PET-OMat-S (machine-learned potential) gives orthorhombic W<sub>2</sub>PtNi [Pmmm, orthorhombic] (+1.5% biaxial strain in the (001) plane) a lowest optical phonon at the zone centre (negative if imaginary) of 63.69 cm⁻¹.
GGA-PBE gives γ-molybdenum monocarbide (at 12 GPa) a lowest optical phonon at the zone centre (negative if imaginary) of 558.4 cm⁻¹.
GGA-PBEsol predicts that wurtzite boron monophosphide has a lowest optical phonon at the zone centre (negative if imaginary) of 209.7 cm⁻¹ and a mean electronic relative permittivity of 9.261. Experiment gives BP (zinc-blende, F-43m) an electronic permittivity of 8.2.
MACE-MPA-0+D3(BJ) (machine-learned potential) predicts that cubic CdZnGa<sub>4</sub>O<sub>8</sub> [F-43m, cubic] has a lowest optical phonon at the zone centre (negative if imaginary) of 119.0 cm⁻¹.
rev-vdW-DF2 gives a sheet of SnGeSe2 (+4% biaxial strain in its plane) a lowest optical phonon at the zone centre (negative if imaginary) of 58.64 cm⁻¹.
GGA-PBEsol gives rhombohedral GeSiC<sub>2</sub> [R3m, rhombohedral] a lowest optical phonon at the zone centre (negative if imaginary) of 201.8 cm⁻¹.
GGA-PBE predicts that tetragonal hafnium titanate [I-4m2, tetragonal] has a lowest optical phonon at the zone centre (negative if imaginary) of -140.1 cm⁻¹, a mean electronic relative permittivity of 5.387, a long-wavelength refractive index (mean over directions) of 2.321 and a birefringence (extraordinary less ordinary index) of -0.146. In experiments on HfTiO4 (orthorhombic, Pbcn), the refractive index is 2.08 (film, at 550 nm, as deposited, XPS Hf:Ti 0.48:0.52).
PET-OMat-S (machine-learned potential) gives a two-dimensional crystal of Ga<sub>2</sub>SeTe<sub>2</sub> a lowest optical phonon at the zone centre (negative if imaginary) of -91.02 cm⁻¹.
rVV10 predicts that WMoS4 [P-6m2] has a lowest optical phonon at the zone centre (negative if imaginary) of 26.84 cm⁻¹.
MACE-MPA-0 (machine-learned potential) predicts that CaIn2Si2 [P4mm] has a lowest optical phonon at the zone centre (negative if imaginary) of 73.12 cm⁻¹.
rev-vdW-DF2 gives gamma-CuBr [F-43m] (+3% biaxial strain in the (001) plane) a lowest optical phonon at the zone centre (negative if imaginary) of 118.0 cm⁻¹.
MACE-MPA-0 (machine-learned potential) gives hexagonal W<sub>5</sub>N<sub>6</sub> [P6<sub>3</sub>/mcm, hexagonal] a lowest optical phonon at the zone centre (negative if imaginary) of -57.80 cm⁻¹.